Calculated properties

compound  system  functional  remark  segregation energy from a substitutional site in bulk Ir (negative if bound) (most stable site) [eV]
Th solute at the Ir(111)∥bcc-Ta(110) CSL interface  Γ = 1/0.77 atoms/nm², 6:5 interface supercell, twisted by 19.5°, Ta lattice strained 0.8% and -1.3%  RPBE  not checked against measurements; an idealized interface, with no sites tried inside the Ta  -0.64